Crystal & System & Theory & Remark & net Ni atom uptake per ALD cycle at 100 °C [atoms/nm²] & net Si atom uptake per ALD cycle at 100 °C [atoms/nm²] \\
\hline
thermal ALD of NiSi2 on Si-terminated NiSi2(111) from Ni(Me-amd)2, then SiH3CH3 & doses: 10 Pa for 2 s then 100 Pa for 10 s, with 5 s purges, Me-amd: N,N'-dimethylacetamidinate & a mean-field microkinetic model on r2SCAN+rVV10//rev-vdW-DF2 (worse than guessing on published processes) & this model missed its lab check; growth from the precursor alone may be false; the precursor already loosens a ligand as it lands; the model has no sink for the precursor's carbon, so any that stays limits growth; saturation is unsure, as dense layers rebuild the surface; no growth of NiSi2, with solid Si3N4 favoured; that may be false, as this functional puts deposition too far uphill & 0.00 & 0.00 \\